[HSE06] oxygen-vacancy–nitrogen complex near the interface of an amorphous Al₂O₃ film on amorphous InGaZnO₄, 2.4 Å into the amorphous InGaZnO4 from interface 1 (remark: one site in one model; this method missed its lab check): isotropic N-14 hyperfine coupling of the atom with the most spin (charge state +2) = 39.2 MHz
[HSE06] oxygen-vacancy–nitrogen complex near the interface of an amorphous Al₂O₃ film on amorphous InGa₃Zn₂O₈, 5.2 Å into the amorphous Al2O3 from interface 1 (remark: one site in one model; this method missed its lab check): isotropic N-14 hyperfine coupling of the atom with the most spin (charge state 0) = 25.6 MHz
[HSE06] model 2 of the a-SiO₂/a-InGaZnO₄ interface with a nearby O vacancy and added N, 1.3 Å into the amorphous InGaZnO4 from interface 2 (remark: one site in one model; this method missed its lab check): isotropic N-14 hyperfine coupling of the atom with the most spin (charge state +3) = 29.9 MHz
[HSE06] an O vacancy with added N near the interface of amorphous HfO2 on amorphous In2O3, 2.4 Å into the amorphous In2O3 from interface 1 (remark: one site in one model; this method missed its lab check): isotropic N-14 hyperfine coupling of the atom with the most spin (charge state +3) = 17.6 MHz
[HSE06] Ga vacancy near the interface of Al2O3 on GaN(0001), 3.4 Å into the GaN from interface 1, the Ga face, (0001), of GaN against Al2O3, at a site bonded to 4 N (remark: one site in one model; this method missed its lab check): isotropic N-14 hyperfine coupling of the atom with the most spin (charge state -2) = 38.2 MHz
[HSE06] C dangling bond (backed by three C, a C on a Si site of the top layer) with N in place of the C near the interface of SiO2 on the polar faces of 4H-SiC (model 4), 1.1 Å into the 4H-SiC from interface 1, the Si face, (0001), of 4H-SiC against SiO2 (remark: one site in one model; this method missed its lab check): isotropic N-14 hyperfine coupling of the atom with the most spin (charge state -1) = 56.2 MHz
[HSE06] N_O-H complex near the a-HfO₂/a-InGaZn₄O₇ interface, 6.7 Å into the amorphous InGaZn4O7 from interface 1 (remark: one site in one model; the passivant doesn't stay bonded at the defect; its depth differs with its charge; this method missed its lab check): isotropic N-14 hyperfine coupling of the atom with the most spin (charge state +3) = 32.3 MHz